Computed values

harmonic transition-state theory on rev-vdW-DF2 gives the reaction Sc(N(CH3)2)3* → Sc(N(CH3)2)2* + N(CH3)2* on Al/Sc-terminated Al3Sc(111) precovered with 15.3 Al per nm² (slab area 2.03 × 10⁻¹⁴ cm² per cell) (remark: this method missed its lab check on clean surfaces' barriers; the surface itself rearranges; an adsorbed state may be short-lived; only an estimate, as no saddle converged; may be too fast, as any rise to the separated fragments isn't counted) a log10 of the rate constant of the forward reaction in s⁻¹ at 200 °C of 2.3, a log10 of the rate constant of the forward reaction in s⁻¹ at 300 °C of 4.1 and a log10 of the rate constant of the forward reaction in s⁻¹ at 400 °C of 5.4.
ωB97X-D3(BJ) predicts that the gas-phase formation of V(C2H5)Cl3 and Al(C2H5)2Cl from VCl4 and Al(C2H5)3 via ligand exchange has a R_V–Cl (reacting bond in reactant 1) of 2.12 Å, a Mayer bond order of the reacting V-Cl bond in the first reactant of 1.20, a Hirshfeld stockholder charge of the first reactant's vanadium atom of 0.34 e, a d(Al–C) of the reacting bond in the second reactant of 1.96 Å, a BO_Mayer(Al–C) of the reacting bond in reactant 2 of 1.03 and a Hirshfeld atomic charge q(Al) in the second reactant of 0.57 e.
optB88-vdW on rev-vdW-DF2 geometries gives an ordered monolayer of the phosphonic acid C8H19O3P (R-PO(OH)2 → RPO3H* + ½ H2, R = octyl) on bare Pd(111) (3.81 molecules per nm², 1 per cell) (remark: this kind of calculation missed its lab check; r2SCAN+rVV10's magnetism here may be an artefact; such changes were mostly too negative; noisy by about 0.05 eV; without spin, though the layer may be magnetic) a coating-induced work function change of -1.16 eV.
DFT-r2SCAN predicts that the K_i defect in cubic InAl3As4 [P-43m] (atomically ordered alloy) has a K–Al nearest-neighbour bond length for charge +1 of 2.76 Å.
PBEsol (partly with r2SCAN force constants) + T-matrix and Boltzmann transport gives the Ga_C defect in β-SiC (1 × 10^20 defects per cm^3, each with charge +1 and 2 unpaired electrons, no phonon scattering by free carriers) (remark: the same calculation in r2SCAN missed its lab check on dopants that give free carriers; leaves out scattering by the defect's spin or reorientation; rough, as its electronic state depends on the k-points; sensitive to a small gap between the defect's levels) a mean phonon-defect scattering rate at 2 THz (mass perturbation only) of 0.37 ns⁻¹, a mean phonon-defect scattering rate at 3 THz (mass perturbation only) of 2.5 ns⁻¹, a mean phonon-defect scattering rate at 4 THz (mass perturbation only) of 13 ns⁻¹, a mean phonon-defect scattering rate at 6 THz (mass perturbation only) of 190 ns⁻¹, a mean phonon-defect scattering rate at 8 THz (mass perturbation only) of 93 ns⁻¹ and a mean phonon-defect scattering rate at 12 THz (mass perturbation only) of 63 ns⁻¹.
DFT-HSE06 predicts that Mg_Ga–Al_Ga in monoclinic Ga2O3 (charge 0, spin 1/2, on the Ga site with 6 O at a mean 2.00 Å and the Ga site with 6 O at a mean 2.00 Å, about C1 symmetry, nucleus: O with 1 Ga at 1.93 Å, 1 Al at 2.00 Å and 1 Mg at 2.17 Å, with the most spin) has an isotropic ¹⁷O hyperfine constant A_iso of -52.6 MHz, an electron–nuclear dipolar coupling constant T for ¹⁷O (A∥ = A_iso + 2T) of -127 MHz, an electric quadrupole interaction constant eQV_zz/h of O-17 of -13.9 MHz, a nuclear quadrupole coupling asymmetry η of 0.43, an atomic spin population (Voronoi partitioning) of 0.857 electrons and an atomic s spin population ρ_s (PAW sphere) of 0.013 electrons.
DFT-PBEsol gives an isolated Ni atom on the clean (10-10) surface of wurtzite-phase ZnO (remark: the same calculation in r2SCAN+rVV10 missed its lab check on barriers; the adatom is metastable, as it's lower once it enters or rearranges the surface; assumes that the spin changes freely along the path) an adatom migration barrier for hopping in the most favourable direction of 0.529 eV and an adatom migration barrier for hopping in the second most favorable direction of 1.316 eV.
PBEsol + Landauer transport gives B at the Σ = 17 (410)[001] symmetric tilt boundary in face-centered cubic Cu (interstitial, 3.79 solute atoms/nm²) (remark: the same calculation in r2SCAN missed its lab check on pure metals' clean boundaries; may not be converged) a change in specific resistance relative to the clean grain boundary of 0.175 fΩ m², an areal resistance of 0.303 fΩ m², a mean electron reflection probability of 25.7 % and a Landauer G/A of 0.8464 ×10¹⁵ S/m².
DFT-r2SCAN gives an O atom (bonded to 4 In; 3.87 Å from the defect) at an O vacancy (charge +2; the missing O was bonded to 1 In and 2 Ga; nearest metals Ga at 2.1 Å, Ga at 2.2 Å, In at 2.8 Å, In at 3.4 Å and In at 3.5 Å) in a-In–Ga–Zn–O with cation ratio In:Ga:Zn = 3:1:1 (remark: such values missed their lab check; a learned potential made the glass) a ¹⁷O NMR quadrupolar coupling parameter C_Q of 1.93 MHz and an asymmetry parameter of the nuclear quadrupole interaction of 0.71.
DFT-HSE06 predicts that the Hg_Al defect in corundum (Al2O3) (spin magnetic moments of 1 and 0 μB in charge states -2 and -3, respectively) has a mass-weighted atomic displacement between the relaxed -2 and -3 charge states of 2.48 amu^½ Å and a maximum ionic displacement between the -2 and -3 charge states of 0.15 Å.
ωB97M-V/SMD//B3LYP-D4 gives TS2 of the aqueous Si(OH)2F-OSi(OH)3 + F⁻ reaction (Si–O cleavage, cluster model of SiO2) (4 further explicit waters, etchant at 1 mol/L, associative path; at this point: Si-O breaks) a Wiberg bond index (WBI) for the Si-O bond to the departing group of 0.14, an IAO atomic charge at the Si centre of 2.01 e and an IAO-derived partial atomic charge on the O being displaced of -1.04 e.
ωB97M-V//r2SCAN+rVV10 gives the ligand transfer F* + SiCl4 → Cl* + SiFCl3, which hands Cl to the added Zr atom (originally bonded to 6 F; already with 1 Cl in place of as many F) on β-ZrF4(100) with one ZrF4 adunit (periodic surface cell, 1.54 nm² in area) (remark: not checked against measurements) an E_ads of the reactant prior to reaction (more negative = stronger binding) of -0.63 eV, a reaction energy from the separated reactants to the separated products of -0.01 eV, a reaction energy to the adsorbed products, referenced to the separated reactants, excluding desorption of -0.63 eV, an energy of the desorbed gaseous product relative to its adsorbed state of 0.63 eV and an energy of the separated products relative to the separated reactants, in the most stable surface configuration found of -0.22 eV.
HISS gives V_O with added Se near the a-SiO2/a-InGaZnO4 interface (d_int = 1.3 Å (in a-InGaZnO4, from interface #1)) (remark: one site in one model; shallow levels aren't counted; the passivant doesn't stay bonded at the defect; includes a wider rearrangement of the stack; a more oxidized form may be more stable) a lowest-formation-energy charge state with the Fermi level at the valence band edge of amorphous InGaZnO4 of 6 e and an equilibrium charge state at E_F = E_C in a-InGaZnO4 of 0.00 e.
LAK on r2SCAN geometries predicts that Hf-doped MgZnO2 (Pmc2₁), 6.25% Hf_Zn, 1.3×10²¹ cm⁻³ (chemically ordered alloy, periodic neutral impurities, r2SCAN lattice of the undoped host, spin-orbit coupling neglected) (remark: not checked against measurements) has a shift of the valence band maximum on doping, referenced to the host atomic cores of -0.060 eV, a spectral weight retained by the valence band edge of 81 % and a Hf contribution to the valence band maximum of 0.1 %.
PBE0-D3(BJ)/SMD//B3LYP-D4 predicts that the rupture of the silicon–silicon bond in a SiH2(SiH3)-SiH3 cluster representing silicon by HF together with acetic acid in aqueous medium (associative mechanism, 3 additional explicit waters, preformed etchant complex at 1 mol/L) (remark: this method missed its lab check) has a G(reactant complex) − G(separated reactants) at 25 °C of 27.9 kJ/mol.
r2SCAN with semicore states gives an In atom (bonded to 5 O at 2.08 to 2.22 Å) in non-crystalline In-Zn oxide of metal composition In:Zn = 1:3 (defect-free quenched configuration #5) (remark: such values missed their lab check, which had only other elements; a learned potential made the glass) a QCC C_Q for In-115 of -167 MHz.